Calculated properties

At the LAK on r²SCAN geometries level, an O atom (neighbours Ga at 1.88 Å (which has 4 O), Zn at 2.03 Å (4 O), In at 2.24 Å (5 O), In at 2.30 Å (5 O); 3.74 Å from the defect) at an O vacancy holding two H (charge +1; as H2; the missing O was bonded to 2 In and 1 Ga; nearest metals In at 2.1 Å, Ga at 2.3 Å, In at 3.0 Å, Ga at 3.7 Å and Ga at 3.8 Å) in amorphous InGaZnO₄ (remark: not checked against measurements; a learned potential made the glass; it may ionize in a larger cell; this form is never the stable one in HSE06) shows a ¹⁷O isotropic hyperfine coupling constant of -67.1 MHz, a ¹⁷O HFC tensor principal value of least magnitude of -61.1 MHz, a ¹⁷O HFC tensor principal value of intermediate magnitude of -61.2 MHz and a largest-magnitude principal component of the oxygen-17 hyperfine interaction of -79.0 MHz.

At the LAK on r²SCAN geometries level, an O atom (neighbours Ga at 1.81 Å (which has 4 O), Zn at 1.89 Å (3 O), Zn at 1.96 Å (4 O); 3.1 Å from the defect) at an O vacancy (charge +1; the missing O was bonded to 2 Ga and 1 Zn; nearest metals Zn at 1.9 Å, Ga at 2.1 Å, Ga at 2.3 Å, Ga at 3.5 Å and Zn at 3.8 Å) in a-Ga-Zn-O (cation ratio Ga:Zn = 2:1) (remark: not checked against measurements; a learned potential made the glass; this form is never the stable one in HSE06) shows a ¹⁷O isotropic hyperfine coupling constant of -55.6 MHz, a ¹⁷O HFC tensor principal value of least magnitude of -45.8 MHz, a ¹⁷O HFC tensor principal value of intermediate magnitude of -46.1 MHz and a largest-magnitude principal component of the oxygen-17 hyperfine interaction of -75.0 MHz.

According to LAK on r²SCAN geometries, an O atom (neighbours Ga at 1.87 Å (which has 4 O), Ga at 1.96 Å (3 O), Zn at 2.05 Å (4 O), Zn at 2.08 Å (4 O); 2.88 Å from the defect) at an O vacancy (charge +1; the missing O was bonded to 1 Ga and 2 Zn; nearest metals Ga at 1.7 Å, Zn at 2.0 Å, Zn at 2.1 Å, Zn at 2.9 Å and Zn at 3.8 Å) in a-Ga-Zn-O (cation ratio Ga:Zn = 1:1) (remark: not checked against measurements; a learned potential made the glass; this form is never the stable one in HSE06) has a ¹⁷O isotropic hyperfine coupling constant of -37.1 MHz, a ¹⁷O HFC tensor principal value of least magnitude of -29.3 MHz, a ¹⁷O HFC tensor principal value of intermediate magnitude of -29.3 MHz and a largest-magnitude principal component of the oxygen-17 hyperfine interaction of -52.6 MHz.

At the LAK on r²SCAN geometries level, an O atom (neighbours Ga at 1.81 Å (which has 3 O), Ga at 2.01 Å (5 O), Ga at 2.11 Å (5 O); 3.0 Å from the defect) at an O vacancy holding one H (charge 0; as H on metal; the missing O was bonded to 3 Ga; nearest metals Ga at 1.3 Å, Ga at 1.7 Å, Ga at 2.8 Å, Ga at 3.3 Å and Ga at 3.5 Å) in a-Ga-Zn-O (cation ratio Ga:Zn = 5:1) (remark: not checked against measurements; a learned potential made the glass; this form is never the stable one in HSE06) shows a ¹⁷O isotropic hyperfine coupling constant of -36.0 MHz, a ¹⁷O HFC tensor principal value of least magnitude of -25.2 MHz, a ¹⁷O HFC tensor principal value of intermediate magnitude of -25.8 MHz and a largest-magnitude principal component of the oxygen-17 hyperfine interaction of -57.0 MHz.

According to LAK on r²SCAN geometries, an O atom (neighbours Ga at 1.91 Å (which has 4 O), Ga at 1.91 Å (4 O), Ga at 1.94 Å (5 O); 2.4 Å from the defect) at an O vacancy holding two H (charge +1; as two H on metals; the missing O was bonded to 1 In and 2 Ga; nearest metals Ga at 1.8 Å, In at 2.4 Å, In at 3.1 Å, Ga at 3.3 Å and Ga at 3.4 Å) in amorphous In-Ga oxide (In:Ga = 1:2) (remark: a learned potential made the glass; this form is never the stable one in HSE06) has a ¹⁷O isotropic hyperfine coupling constant of -29.4 MHz, a ¹⁷O HFC tensor principal value of least magnitude of -22.7 MHz, a ¹⁷O HFC tensor principal value of intermediate magnitude of -23.0 MHz and a largest-magnitude principal component of the oxygen-17 hyperfine interaction of -42.5 MHz.

According to r2SCAN, an O atom (neighbours Ga at 1.86 Å (which has 4 O), Zn at 2.03 Å (4 O), Zn at 2.06 Å (4 O), Zn at 2.12 Å (4 O); 2.32 Å from the defect) at interstitial H (charge 0; as H on metal; nearest metals Zn at 1.8 Å, Zn at 1.8 Å, Zn at 2.1 Å, Zn at 2.4 Å and Ga at 3.0 Å) in amorphous phase of In-Ga-Zn-O with 1:3:6 cation stoichiometry (remark: a learned potential made the glass; the structure isn't a minimum in HSE06; this form is never the stable one in HSE06) has a ¹⁷O isotropic hyperfine coupling constant of -33.9 MHz, a ¹⁷O HFC tensor principal value of least magnitude of -18.1 MHz, a ¹⁷O HFC tensor principal value of intermediate magnitude of -18.3 MHz and a largest-magnitude principal component of the oxygen-17 hyperfine interaction of -65.3 MHz.

At the LAK on r²SCAN geometries level, an O atom (neighbours Ga at 1.82 Å (which has 4 O), Ga at 1.85 Å (3 O), Zn at 1.97 Å (4 O); 3.39 Å from the defect) at an O vacancy (charge +1; the missing O was bonded to 2 Ga and 1 Zn; nearest metals Ga at 1.9 Å, Zn at 2.6 Å, Ga at 2.9 Å, Zn at 3.1 Å and Zn at 3.2 Å) in amorphous phase of In-Ga-Zn-O with 1:1:2 cation stoichiometry (remark: not checked against measurements; a learned potential made the glass; this form is never the stable one in HSE06) shows a ¹⁷O isotropic hyperfine coupling constant of -69.3 MHz, a ¹⁷O HFC tensor principal value of least magnitude of -58.0 MHz, a ¹⁷O HFC tensor principal value of intermediate magnitude of -58.2 MHz and a largest-magnitude principal component of the oxygen-17 hyperfine interaction of -91.8 MHz.

According to HSE06 on r²SCAN geometries, an O atom (neighbours Zn at 1.98 Å (which has 4 O), Zn at 2.01 Å (5 O), In at 2.13 Å (5 O), In at 2.24 Å (5 O); 2.95 Å from the defect) at an O vacancy (charge +1; the missing O was bonded to 4 In; nearest metals In at 2.2 Å, In at 2.3 Å, In at 2.4 Å, In at 2.5 Å and In at 3.2 Å) in amorphous phase of In-Ga-Zn-O with 4:2:3 cation stoichiometry (remark: not checked against measurements; a learned potential made the glass; it may ionize in a larger cell; this form is never the stable one in HSE06) has a ¹⁷O isotropic hyperfine coupling constant of -55.5 MHz, a ¹⁷O HFC tensor principal value of least magnitude of -47.6 MHz, a ¹⁷O HFC tensor principal value of intermediate magnitude of -48.5 MHz and a largest-magnitude principal component of the oxygen-17 hyperfine interaction of -70.3 MHz.

According to LAK on r²SCAN geometries, an O atom (neighbours Zn at 1.98 Å (which has 4 O), Ga at 2.00 Å (3 O), Zn at 2.06 Å (4 O), Zn at 2.31 Å (4 O); 4.35 Å from the defect) at an O vacancy holding one H (charge 0; as H on metal; the missing O was bonded to 1 Ga and 3 Zn; nearest metals Zn at 1.7 Å, Zn at 1.9 Å, Zn at 2.3 Å, Ga at 2.7 Å and Zn at 3.3 Å) in a-Ga-Zn-O (cation ratio Ga:Zn = 1:2) (remark: not checked against measurements; a learned potential made the glass; this form is never the stable one in HSE06) has a ¹⁷O isotropic hyperfine coupling constant of -146 MHz, a ¹⁷O HFC tensor principal value of least magnitude of -129 MHz, a ¹⁷O HFC tensor principal value of intermediate magnitude of -129 MHz and a largest-magnitude principal component of the oxygen-17 hyperfine interaction of -180 MHz.